DFT results

With vdW-DF, we obtain for La2 N2 S1 Te1 Ti1 (space group I4mm, No. 107) (remark: doubtful: it includes the strain energy of another functional's geometry) a mixing enthalpy with respect to I4/mmm La₂TiN₂S₂ and I4/mmm La₂TiN₂Te₂ of 5.605 meV atom⁻¹.
With HSE, we obtain for La4Ti2N4Te3S (space group Amm2) a mixing enthalpy with respect to I4/mmm La₂TiN₂S₂ and I4/mmm La₂TiN₂Te₂ of 13.73 meV atom⁻¹.